Al₄Ga₂NP₂As₃ in Cm
functional: DFT (LDA)
ΔH_mix relative to Ga₆NP₂As₃ (Cm) and Al₆NP₂As₃ (Cm): 11.94 meV per atom